[HISS] O vacancy with added NH near the interface of HfO2/SiO2 on Si(001), a-SiO₂ region, 0.1 Å from interface 1 (top face of Si(001) facing SiO₂) (remark: one site in one model; shallow levels aren't counted): charge state of lowest formation energy over the whole Si band gap = 0.00 e
[HISS] a Si dangling bond (backed by two O and one Si) with Al in place of the Si near the interface of SiO2 on Si(110), 1.4 Å into the amorphous SiO2 from interface 1 (remark: one site in one model; shallow levels aren't counted): charge state of lowest formation energy over the whole Si band gap = 0.00 e
[HSE] interstitial O near the interface of Hf0.5Zr0.5O2/SiO2 on Si(001), 1.5 Å into the amorphous SiO2 from interface 2, the first interface of SiO2 with Hf0.5Zr0.5O2, bonded to 1 O + 1 Si at charge 0, bonded to 2 Si at charge -2 (remark: one site in one model; shallow levels aren't counted): charge state of lowest formation energy over the whole Si band gap = -2 e